DFT results

formula; symmetry; theory; lowest optical phonon at the zone centre (negative if imaginary) [cm⁻¹]
LaCu2GaSn; P4/nmm, #129; PBEsol; 17.42
V5Pt4Ni; P4/mmm, #123; PET-OMat-S (machine-learned potential); 49.40
Ru2ZnAl3; P4/mmm, #123; PBEsol; 122.1
SrMg3Cu; P21/m, #11; MACE-MPA-0 (machine-learned potential); 42.90